Calculations on polar orthorhombic (Pca21) ZrO2 with Ti on 6.25% of the cation sites ((001) film at +2% biaxial strain, one quasi-random Zr30Ti2O64 cell, uniform polarization reversal through the tetragonal structure) with DFT-r2SCAN (remark: not checked against measurements; the tetragonal structure is no minimum here, so the path may pass by others) yield a reaction energy of polarization switching, E_final − E_initial, without dopant rearrangement of 3.9 meV per formula unit and a Ps along c (ΔP/2) of 37.8 μC/cm².
Calculations on Sc-doped wurtzite AlN with Sc on 37.5% of cation sites (stress-free, single Al30Sc18N48 special quasirandom structure, collective polarization reversal through the hexagonal-BN-like intermediate) with DFT (LDA) (remark: not checked against measurements) yield a reaction energy of polarization switching, E_final − E_initial, without dopant rearrangement of -0.5 meV per formula unit.
With r²SCAN+rVV10, we obtain for the polar Pca2₁ phase of ZrO2 with 3.12 cat.% Ti (unstressed, a single quasi-random Zr31TiO64 supercell, uniform P reversal in which polar and spacer layers trade places) (remark: not checked against measurements) a reaction energy of polarization switching, E_final − E_initial, without dopant rearrangement of 0.0 meV per formula unit and a Ps along c (ΔP/2) of 53.2 μC/cm².
Calculations on HfO2 (polar orthorhombic Pca2₁) doped with Ba on 9.38% of the cation sublattice and charge-balanced by vacancies on 4.69% of O sites (unstressed, a single quasi-random Hf29Ba3O61 supercell, uniform P reversal in which polar and spacer layers trade places) with DFT-PBEsol (remark: not checked against measurements; a more distorted form of the stress-free polar phase is lower; includes an atom's hop to another site) yield a reaction energy of polarization switching, E_final − E_initial, without dopant rearrangement of 8.1 meV per formula unit and a Ps along c (ΔP/2) of 41.4 μC/cm².
Calculations on Lu,Ta-codoped polar orthorhombic ZrO2 (Pca2₁) with 3.12% Lu and 3.12% Ta on the cation sites (unstressed, a single quasi-random Zr30LuTaO64 supercell, uniform P reversal in which polar and spacer layers trade places) with DFT-r2SCAN (remark: not checked against measurements) yield a reaction energy of polarization switching, E_final − E_initial, without dopant rearrangement of 0.0 meV per formula unit and a Ps along c (ΔP/2) of 51.5 μC/cm².
Calculations on polar orthorhombic (Pca21) Hf0.5Zr0.5O2 with Y on 6.25% of the cation sites, compensating vacancies on 1.56% of the O sites and uncompensated vacancies on 1.56% of the O sites (stress-free, one quasi-random Hf15Zr15Y2O62 cell, uniform polarization reversal with the polar and spacer layers swapping roles) with DFT-r2SCAN (remark: not checked against measurements; an electronic state is unsure) yield a reaction energy of polarization switching, E_final − E_initial, without dopant rearrangement of 15.3 meV per formula unit and a Ps along c (ΔP/2) of 43.3 μC/cm².
With DFT-PBEsol, we obtain for Hf0.5Zr0.5O2 (polar orthorhombic Pca2₁) doped with Mg on 3.12% of the cation sublattice and charge-balanced by vacancies on 1.56% of O sites (film orientation (111), biaxial strain +1%, one Zr16Hf15MgO63 SQS, switching path: uniform, polar ↔ spacer layer swap) (remark: not checked against measurements) a reaction energy of polarization switching, E_final − E_initial, without dopant rearrangement of 15.4 meV per formula unit and a Ps along c (ΔP/2) of 48.6 μC/cm².
With DFT-PBEsol, we obtain for La,Sc-codoped polar orthorhombic (Pca2_1) Hf0.5Zr0.5O2 with La on 3.12% and Sc on 3.12% of the cation sites and compensating vacancies on 1.56% of the O sites (unstressed, a single quasi-random Hf15Zr15LaScO63 supercell, uniform P reversal in which polar and spacer layers trade places) (remark: not checked against measurements) a reaction energy of polarization switching, E_final − E_initial, without dopant rearrangement of 15.4 meV per formula unit and a Ps along c (ΔP/2) of 48.9 μC/cm².
With DFT-PBEsol, we obtain for Sc-doped wurtzite AlN with Sc on 41.7% of cation sites ((0001) film with εxx = εyy = +3% in the film plane, one Al28Sc20N48 SQS supercell, all dipoles reversed together via the layered hexagonal structure) (remark: not checked against measurements) a reaction energy of polarization switching, E_final − E_initial, without dopant rearrangement of -0.7 meV per formula unit.
Calculations on the polar Pca2₁ phase of HfO2 with 18.8 cat.% Ce (unstressed, a single quasi-random Hf26Ce6O64 supercell, uniform P reversal in which polar and spacer layers trade places) with DFT-PBEsol (remark: not checked against measurements) yield a reaction energy of polarization switching, E_final − E_initial, without dopant rearrangement of 1.3 meV per formula unit and a Ps along c (ΔP/2) of 45.5 μC/cm².
With r²SCAN+rVV10, we obtain for ferroelectric Pca21-phase Hf0.25Zr0.75O2 with uncompensated V_O (3.12% of O sites) (unstressed, a single quasi-random Zr24Hf8O62 supercell, uniform P reversal in which polar and spacer layers trade places) (remark: not checked against measurements; an electronic state is unsure; a structure wasn't relaxed in its final electronic state) a reaction energy of polarization switching, E_final − E_initial, without dopant rearrangement of 13.8 meV per formula unit.
Calculations on polar orthorhombic (Pca21) ZrO2 with Mg on 3.12% of the cation sites and compensating vacancies on 1.56% of the O sites ((001) film at +3% biaxial strain, one quasi-random Zr31MgO63 cell, uniform polarization reversal through the tetragonal structure) with r²SCAN+rVV10 (remark: not checked against measurements; the tetragonal structure is no minimum here, so the path may pass by others) yield a reaction energy of polarization switching, E_final − E_initial, without dopant rearrangement of 7.9 meV per formula unit and a Ps along c (ΔP/2) of 36.6 μC/cm².
Calculations on polar orthorhombic (Pca21) Hf0.5Zr0.5O2 with Gd on 12.5% of the cation sites and Ta on 12.5% of the cation sites (stress-free, one quasi-random Hf12Zr12Gd4Ta4O64 cell, uniform polarization reversal with the polar and spacer layers swapping roles) with DFT-r2SCAN (remark: not checked against measurements) yield a reaction energy of polarization switching, E_final − E_initial, without dopant rearrangement of -11.1 meV per formula unit and a Ps along c (ΔP/2) of 49.6 μC/cm².
Calculations on HfO2 (polar orthorhombic Pca2₁) doped with Ca on 3.12% of the cation sublattice and charge-balanced by vacancies on 1.56% of O sites (unstressed, a single quasi-random Hf31CaO63 supercell, uniform P reversal in which polar and spacer layers trade places) with r²SCAN+rVV10 (remark: not checked against measurements) yield a reaction energy of polarization switching, E_final − E_initial, without dopant rearrangement of 17.7 meV per formula unit and a Ps along c (ΔP/2) of 50.3 μC/cm².
With DFT (LDA), we obtain for polar orthorhombic (Pca21) Hf0.5Zr0.5O2 with La on 6.25% of the cation sites and F on 3.12% of the anion sites (stress-free, one quasi-random Hf15Zr15La2O62F2 cell, uniform polarization reversal with the polar and spacer layers swapping roles) (remark: not checked against measurements) a reaction energy of polarization switching, E_final − E_initial, without dopant rearrangement of 33.0 meV per formula unit and a Ps along c (ΔP/2) of 51.5 μC/cm².
Calculations on Hf0.5Zr0.5O2 (polar orthorhombic Pca2₁) doped with Ca on 3.12% of the cation sublattice and charge-balanced by vacancies on 1.56% of O sites (film orientation (001), biaxial strain 0%, one Zr16Hf15CaO63 SQS, switching path: uniform, polar ↔ spacer layer swap) with DFT-r2SCAN (remark: not checked against measurements) yield a reaction energy of polarization switching, E_final − E_initial, without dopant rearrangement of 16.1 meV per formula unit and a Ps along c (ΔP/2) of 47.7 μC/cm².
With DFT-PBEsol, we obtain for Ca/Si co-substituted wurtzite AlN with cation-site fractions of 8.33% Ca and 8.33% Si ((0001) film with εxx = εyy = -3% in the film plane, one Al40Ca4Si4N48 SQS supercell, all dipoles reversed together via the layered hexagonal structure) (remark: not checked against measurements) a reaction energy of polarization switching, E_final − E_initial, without dopant rearrangement of 0.8 meV per formula unit and a Ps along c (ΔP/2) of 146.4 μC/cm².
Calculations on Sb-doped wurtzite AlN with Sb on 16.7% of cation sites (stress-free, single Al40Sb8N48 special quasirandom structure, collective polarization reversal through the hexagonal-BN-like intermediate) with DFT (LDA) (remark: not checked against measurements) yield a reaction energy of polarization switching, E_final − E_initial, without dopant rearrangement of -4.8 meV per formula unit.
Calculations on La,Nb-codoped polar orthorhombic ZrO2 (Pca2₁) with 6.25% La and 6.25% Nb on the cation sites (0 GPa, one Zr28La2Nb2O64 quasirandom supercell, spatially uniform +P to −P switching, tetragonal pathway) with DFT-r2SCAN (remark: not checked against measurements) yield a reaction energy of polarization switching, E_final − E_initial, without dopant rearrangement of -5.8 meV per formula unit and a Ps along c (ΔP/2) of 48.7 μC/cm².
With r²SCAN+rVV10, we obtain for HfO2 (polar orthorhombic Pca2₁) doped with Al on 6.25% of the cation sublattice and charge-balanced by vacancies on 1.56% of O sites (film orientation (111), biaxial strain +2%, one Hf30Al2O63 SQS, switching path: uniform, polar ↔ spacer layer swap) (remark: not checked against measurements) a reaction energy of polarization switching, E_final − E_initial, without dopant rearrangement of 29.9 meV per formula unit, a Ps along c (ΔP/2) of 37.0 μC/cm² and a projection of the spontaneous electric polarisation onto the film normal of 21.1 μC/cm².
Calculations on o-HfO2:Zr (Pca2₁, 25% of cations) with the dopants filling successive neighbouring cation planes stacked along [010] (polar–spacer layer exchange pathway, uniform ferroelectric switching in a Hf24Zr8O64 supercell at zero stress) with DFT (LDA) (remark: not checked against measurements) yield a reaction energy of polarization switching, E_final − E_initial, without dopant rearrangement of 0.0 meV per formula unit and a Ps along c (ΔP/2) of 56.8 μC/cm².
Calculations on the polar Pca2₁ phase of ZrO2 with 6.25 cat.% Ce ((111) layer under equibiaxial strain of +3%, one Zr30Ce2O64 special quasi-random cell, domain-wall-free polarization reversal through the tetragonal phase) with DFT-r2SCAN (remark: not checked against measurements; the tetragonal structure is distorted) yield a reaction energy of polarization switching, E_final − E_initial, without dopant rearrangement of -5.6 meV per formula unit and a Ps along c (ΔP/2) of 34.9 μC/cm².
Calculations on wurtzite AlN with Mg on 25% of the cation sites and Ti on 25% of the cation sites (stress-free, one quasi-random Al24Mg12Ti12N48 cell, uniform polarization reversal through the layered hexagonal structure) with DFT (LDA) (remark: not checked against measurements) yield a reaction energy of polarization switching, E_final − E_initial, without dopant rearrangement of 7.3 meV per formula unit and a Ps along c (ΔP/2) of 113.9 μC/cm².
Calculations on Y,Sc-codoped polar orthorhombic (Pca2_1) Hf0.5Zr0.5O2 with Y on 3.12% and Sc on 3.12% of the cation sites and compensating vacancies on 1.56% of the O sites (unstressed, a single quasi-random Hf15Zr15YScO63 supercell, uniform P reversal in which polar and spacer layers trade places) with DFT-PBEsol (remark: not checked against measurements) yield a reaction energy of polarization switching, E_final − E_initial, without dopant rearrangement of 18.0 meV per formula unit and a Ps along c (ΔP/2) of 49.8 μC/cm².